Calculated properties

Task: estimate the vdW-DF-C09 result for TaVIr2 [No. 123] (superlattice, 4/4 stacking).
Answer: density of states within about 0.4 eV of the Fermi energy 0.947 states/eV per atom

Task: estimate the PET-MAD-S 1.6 (machine-learned potential) result for Ag2Au [No. 164].
Answer: E_f 0.0 eV atom⁻¹

Q: What does hybrid DFT (HSE06) give for AlInB4 [No. 51] (superlattice, 2/2 stacking)?
A: The volume per atom is 10 A^3/atom.

Q: What does revTPSS give for LaBrClI [No. 6] (superlattice, 3/3 stacking)?
A: The computed energy gap is 2.9 eV.

Q: What does hybrid DFT (HSE06) give for ScCo2Al2 [No. 139] (remark: doubtful: it includes the strain energy of another functional's geometry)?
A: The E_f is -0.2 eV atom⁻¹.

Q: What does MACE-MPA-0 (machine-learned potential) give for HfZrAl3 [Cc] (2 + 2 superlattice)?
A: The Debye temperature (elastic) is 406.0 K.

Task: estimate the DFT (PBEsol) result for CrFe2Ru [I-4m2] (remark: doubtful).
Answer: cell parameter a 3.588 angstrom, lattice constant c 7.088 angstrom, crystallographic density Dx 9.636 g/cm3, mean nearest-neighbour (NN) spacing 2.522 angstrom and average distance from Fe to its 12 nearest neighbors 2.527 angstrom

Q: What does DFT (r2SCAN) give for TaNbAsP [No. 8] (superlattice, 1/1 stacking)?
A: The crystallographic density Dx is 9.467 g/cm3, the mean nearest-neighbour (NN) spacing is 2.552 angstrom, the cell parameter a is 12.06 angstrom, the b-axis lattice constant is 3.387 angstrom, the lattice constant c is 6.793 angstrom and the angle between the a and c axes of the conventional cell is 106.2 degrees.

Task: estimate the DFT (r2SCAN) result for Ta3Zn [Pm-3n].
Answer: E_f 0.1 eV atom⁻¹

Task: estimate the r²SCAN+rVV10 result for HfTiPd2Ni2Al2 [No. 115] (superlattice, 1/1 stacking).
Answer: density of states within about 0.4 eV of the Fermi energy 0.630 states/eV per atom

Q: What does rev-vdW-DF2 give for WVS4 [No. 35]?
A: The E_f is -1.0 eV atom⁻¹.

Task: estimate the SevenNet-l3i5 (machine-learned potential) result for AuAlSn [No. 131] (superlattice, 1/1 stacking).
Answer: Voigt–Reuss–Hill shear modulus 5.23 GPa, Young's modulus (Voigt–Reuss–Hill average) 15.34 GPa, Poisson's ratio (Hill) 0.468, speed of sound (longitudinal, polycrystalline) 3.194 km s⁻¹, S-wave velocity of the polycrystalline material 0.784 km s⁻¹ and Debye temperature (elastic) 94.69 K